Simulation summary

formula; system; theory; remark; out-of-plane dipole moment per unit area P_2D (positive upward) [pC/m]; vacuum-to-vacuum electrostatic potential step (top minus bottom) [V]
an α-In2Se3-type monolayer of Ga2SSe2 (Se-Ga-S-Ga-Se from the bottom); relaxed from a polar start, fourfold metal below and sixfold above; HSE06 on r²SCAN+rVV10 geometries; not checked against measurements; -12.77; -1.442